First-principles data

r2SCAN+rVV10 with HSE06 band edges run on monoclinic LuNbO4(110) grown on orthorhombic Ge2ON2(100) finished: valence band offset (LuNbO4 relative to Ge2ON2) = -0.487 eV, conduction band offset (LuNbO4 relative to Ge2ON2) = 0.257 eV